SrAg₄Al₉ intermetallic (space group No. 140) | r²SCAN | V/N: 18.5 A^3/atom
Ti3RhGe2 (space group Immm) | r²SCAN | worst-axis resistivity scaling figure of merit ρ0 × λ: 19.7 ×10⁻¹⁶ Ω m²
Ta₂RhAu intermetallic (space group No. 99) | r²SCAN | L*: 78 | CIELAB a*: -1 | CIELAB b*: -2 | CIELAB chroma C*: 2
W3Se2S4 (space group P3m1) | r²SCAN shifted to the HSE06 gap + SOC | n(0): 3.32 | electronic contribution to the dielectric constant: 11.0 | real refractive index (589 nm): 3.99 | Δn(λ → ∞): 0.731 | double refraction for 589 nm light: 1.366 | photon energy at which the direct absorption coefficient reaches 1 μm⁻¹: 1.82 eV
Sc3PdAg2 (space group P4/mmm) | r²SCAN | ΔEf: -0.48 eV per atom
strontium cobalt sulfide SrCo₆S₈ (space group No. 148) | r²SCAN | ΔEf: -0.64 eV per atom
Fe₄AuAl₅ intermetallic (space group No. 123) | r²SCAN | magnetic moment: 0.00 μB per atom
Cs₂Na₂P₂Se₆ (space group No. 12) | r²SCAN+rVV10 | conduction-band effective mass along b: 0.33 m0 | electron m* at 3° relative to the a axis: 0.46 m0 | me* at 3° from the ab-plane normal: 2.2 m0
AgAu₅Al intermetallic (space group No. 123) | r²SCAN | Ag 4d contribution to N(EF) in states per eV per Ag atom: 0.041 | Au 5d contribution to N(EF) in states per eV per Au atom: 0.075 | Al 3p contribution to N(EF) in states per eV per Al atom: 0.35
YRhIn₂ intermetallic (space group No. 63) | r²SCAN | absorptive part of the interband relative permittivity at 0.5 eV: 44 | absorptive part of the interband relative permittivity at 0.75 eV: 40 | absorptive part of the interband relative permittivity at 1 eV: 25 | absorptive part of the interband relative permittivity at 1.25 eV: 22 | absorptive part of the interband relative permittivity at 1.5 eV: 17 | absorptive part of the interband relative permittivity at 2 eV: 15
barium iron carbide BaFe₂C₂ (space group No. 139) | r²SCAN | real permittivity ε′ at 633 nm: -3.1 | imaginary permittivity ε″ at 633 nm: 14
strontium vanadium oxide SrVO₃ (space group No. 11) | r²SCAN+U shifted to the HSE06 gap | principal refractive index at 589 nm (axis inclined 5° to c): 1.87 | refractive index nb at 589 nm: 1.90 | refractive index at 589 nm nearly normal to the bc plane: 2.11
lanthanum cobalt ruthenium germanide La₂Co₃RuGe₄ (space group No. 115) | r²SCAN | ΔEf: -0.57 eV per atom
YTaGa intermetallic (space group No. 129) | r²SCAN | Y 4d contribution to N(EF) in states per eV per Y atom: 0.32 | Ta 5d contribution to N(EF) in states per eV per Ta atom: 0.51 | Ga 4s contribution to N(EF) in states per eV per Ga atom: 0.006 | Ga 4p contribution to N(EF) in states per eV per Ga atom: 0.19
magnesium scandium sulfide Mg₄Sc₃S₈ (space group No. 12) | r²SCAN | real permittivity ε′ at 633 nm: 5.2 | imaginary permittivity ε″ at 633 nm: 0.39
thallium tin iodide Tl₂SnI₄ (space group No. 65) | r²SCAN shifted to the HSE06 gap + SOC | n (E ∥ a, λ = 589 nm): 2.69 | refractive index nb at 589 nm: 2.66 | refractive index nc at 589 nm: 2.71